DFT results

DD-PBE0 gives Al5P2AsN2 (I-4m2) (at 6 GPa) a calculated energy band gap of 1.88 eV. HSE06 gives PbGeS2 (Amm2) a calculated energy band gap of 1.19 eV. HISS predicts that Zn3Si (zinc silicide) (Pmm2) (on the lattice of Cu3Si) has a calculated energy band gap of 0.00 eV. PBEsol gives ordered Ge0.75Sn0.25 (C2/m) a calculated energy band gap of 0.00 eV.